First-principles data

[RPBE//r2SCAN+rVV10] fluorinated monoclinic HfO2(-111), with 18.3 F per nm², etch step *HfF4 + HF(g) → *HfF4-F + H (on 1 O) (HF splitting its H-F bond), at a site where one Hf atom starts bonded to O at 1.96, O at 1.98, O at 2.22, F at 2.01, F at 2.05, F at 2.14, F at 2.34 Å, 1.31 nm² cell (remark: not checked against measurements; an adsorbed atom ends beneath the surface; other bonds change too; the surface is metastable, as it has a lower form): E_product − E_reactants for the same dissociation (reactants separated, product the lowest in energy found and possibly bonded otherwise than written) = -0.26 eV
[rev-vdW-DF2//r2SCAN+rVV10] clean (110) surface of RuAl, etch step CCl4(g) → CCl3 (on 1 Ru) + Cl (on 1 Ru), where the CCl3 is held only through its Cl, with no bond from its C to the surface (CCl4 breaking its C-Cl bond), in-plane supercell area: 1.00 nm2 (remark: not checked against measurements; its electronic state is in doubt; r2SCAN+rVV10's magnetism here may be an artefact): E_product − E_reactants for the same dissociation (reactants separated, product the lowest in energy found and possibly bonded otherwise than written) = -2.72 eV
[ωB97M-V//r2SCAN+rVV10] TiO2(110) (rutile, fluorinated, terminal F: 5.2 nm⁻², bridging F: 5.2 nm⁻²), etch step *TiF + HF(g) → *TiF-F + H (on 1 O) (HF splitting its H-F bond), in-plane supercell area: 1.15 nm2 (remark: not checked against measurements; an adsorbed atom ends beneath the surface; other bonds change too; sensitive to the slab's thickness; the surface is metastable, as it has a lower form): E_product − E_reactants for the same dissociation (reactants separated, product the lowest in energy found and possibly bonded otherwise than written) = 0.15 eV